DFT results

## trigonal Ge3Sn (P3m1, trigonal)
PBEsol results
formation energy: 0.06 eV/atom

## ZIS, freestanding sheet
r²SCAN+D3(BJ) results
remark: doubtful
work function: 6.77 eV

## SnGeS2Se2 (P3m1), 1 + 1 superlattice
PBE+D3(BJ) results
bulk modulus: 36 GPa

## monoclinic TiPt2NiSi4 (Pm, monoclinic)
rSCAN results
remark: doubtful: it includes the strain energy of another functional's geometry
formation energy: -0.54 eV/atom

## ZrTiSi2 (Pmn21)
PET-MAD-S 1.6 (machine-learned potential) results
volume: 16.3 Å³/atom

## tetragonal Sr2ZrTiO6 (P4/mmm, tetragonal), superlattice, 1/1 stacking
PBE0+D3(BJ) results
computed band gap: 4.10 eV

## orthorhombic CoNiCu (Imm2, orthorhombic)
PBE results
net magnetic moment: 0.78 μB/atom

## tetragonal niobium phosphide (I41md, tetragonal)
MACE-MPA-0 (machine-learned potential) results
formation energy: -0.98 eV/atom

## chalcopyrite cadmium germanium arsenide
PBE results
formation energy: -0.10 eV/atom
experimental value: formation enthalpy -64.8 kJ/mol, or -0.168 eV/atom

## NaAlS2 (P3m1)
SevenNet-l3i5 (machine-learned potential) results
bulk modulus: 32 GPa

## Cd2Hg2S3Se (Pmm2), 2 + 2 superlattice
PBE results
density: 6.053 g/cm³
mean distance to the nearest neighbour: 2.595 Å
lattice constant a: 4.265 Å
lattice constant b: 8.545 Å
lattice constant c: 12.06 Å
mean distance from Cd to its 4 nearest neighbours: 2.602 Å

## monoclinic Pb2Cd2Se2TeS (Pc, monoclinic), superlattice, 2/2 stacking
LDA results
volume: 25.3 Å³/atom

## trigonal MoVS2Se2 (P3m1, trigonal)
LAK results
density of states within about 0.4 eV of the Fermi level: 0.145 states/eV per atom
spin polarisation near the Fermi level: -31.57 %
largest spin moment on one atom: 1.036 μB

## MnFeC2O6 (R32), 2 + 2 superlattice
PBEsol results
remark: not the ground state
net magnetic moment: 0.90 μB/atom

## monoclinic V2TaTiC4 (P2/m, monoclinic), superlattice, 1/1 stacking
SevenNet-l3i5 (machine-learned potential) results
shear modulus (Hill average): 161.6 GPa
Young's modulus (Hill average): 409.3 GPa
Poisson's ratio (Hill average): 0.266
longitudinal speed of sound in a polycrystal: 7.983 km/s
transverse speed of sound in a polycrystal: 4.507 km/s
elastic Debye temperature: 695.6 K

## tetragonal CeHfO4 (P4/mmm, tetragonal), superlattice, 1/1 stacking
PBE results
computed band gap: 1.91 eV